DFT results

| Formula | Symmetry | Case | Theory | Remark | Result |
|---|---|---|---|---|---|
| tetragonal ordered Cd0.5Zn0.5O | P-4m2 | neutral Zn on the Cd site, biaxial ε∥ = -2.4%, (001) plane in the ordered lattice's basis, cell size 32 atoms, μi at pure-element values | GGA-PBE | doubtful: it includes the strain energy of another functional's geometry | defect formation enthalpy ΔHf -1.18 eV |
| FeCoB2 | Pmn21 | (100) surface, 4.5 Å film | WC | - | net spin moment 0.38 μ_B/atom |
| monoclinic Li2HfO3 | C2/m | Nb on the Hf site, x_Nb = 25% | DFT-LDA | doubtful: the moment doesn't fit the electron count, so bands are partly filled on this k-mesh | net spin magnetic moment per cell 0.828 Bohr magnetons; maximum local spin moment 0.495 Bohr magnetons |
| tetragonal ordered Hf0.5Ti0.5O2 | I-4m2 | F on the O site (next to 2 Hf and 1 Ti), 1/20 substitution | GGA-PBE | - | cell parameter a 3.952 Å; unit-cell edge length c 10.19 Å; mean dopant–neighbour distance over the 3 closest atoms 2.272 Å; ΔV_atom/V_atom 1.940 % |